First-principles data

Q: What does r²SCAN give for SrPtZn2 in R3m (remark: doubtful)?
A: The ωp ∥ c is 3.235 eV and the c-axis resistivity–mean free path product is 26.35 10⁻¹⁶ Ω m².

Q: What does HSE06+D3 give for ScBrI2 in C2/m, no. 12?
A: The lowest q = 0 optical phonon frequency ν_opt (minus sign if imaginary) is 25.75 cm-1.

Q: What does HSE06+D3(BJ) give for Al4SeS3 in Cm?
A: The formation energy is -0.97 eV/atom.

Task: estimate the r²SCAN result for AcZn2PN4 in I-42m, no. 121 (+1.5% biaxial strain in the (100) plane) (remark: without LO-TO splitting).
Answer: highest Γ-point phonon frequency 845 cm-1

Q: What does GAM give for HfZrC in P3m1, no. 156 (remark: without LO-TO splitting)?
A: The highest Γ-point phonon frequency is 521 cm-1.

Q: What does r²SCAN give for AuAgCl6 in R-3?
A: The lowest q = 0 optical phonon frequency ν_opt (minus sign if imaginary) is 71.93 cm-1.

Task: estimate the PBEsol result for β-CuAlO2.
Answer: effective mass of electrons 0.64 mₑ

Q: What does r²SCAN give for HfWSi2C4 in P3m1, no. 156?
A: The lattice parameter a is 3.207 Å, the lattice parameter c is 11.02 Å, the density ρ is 7.891 g/cm³ and the mean nearest-neighbour distance is 1.952 Å.